r2SCAN+rVV10//rev-vdW-DF2 run on elementary step RhCl(PF3)2* → RhCl(PF3)* + PF3* on Rh(211) at an Al precoverage of 5.6 nm⁻², 1.78 nm² surface supercell (remark: the same calculation in rev-vdW-DF2 missed its lab check on clean surfaces' barriers; an adsorbed state may be short-lived; it may split as it lands; the slab's lower magnetic state isn't used) finished: E_a from the adsorbed reactant = 0.47 eV
rev-vdW-DF2 run on SiH* → H* + Si* on Ir(100) (remark: this method missed its lab check) finished: E_a from the adsorbed reactant = 0.80 eV
optB88-vdW//rev-vdW-DF2 run on reaction Ni(tmeda)Cl2* → Ni(tmeda)Cl* + Cl* on Al/Ni-terminated NiAl(110) precovered with 5.5 C2H5 per nm², 1.64 nm² cell, tmeda: tetramethylethylenediamine (remark: the same calculation in rev-vdW-DF2 missed its lab check on clean surfaces' barriers; the layer has a lower arrangement that the search missed; the saddle has no imaginary mode on a rigid slab; the layer rearranges into a higher form than its reference, and a lower one may exist; the search may have missed a lower arrangement of the layer) finished: E_a from the adsorbed reactant = 0.44 eV
r2SCAN+rVV10//rev-vdW-DF2 run on reaction Ru(CH2CHCHCH2)(PhEt)* → Ru(CH2CHCHCH2)* + PhEt* on Ru(10-15) precovered with 11.8 H per nm², 1.69 nm² cell, PhEt: ethylbenzene (remark: the same calculation in rev-vdW-DF2 missed its lab check on clean surfaces' barriers; an adsorbate's ring lies on the surface, and has nearly left its metal) finished: E_a from the adsorbed reactant = 0.20 eV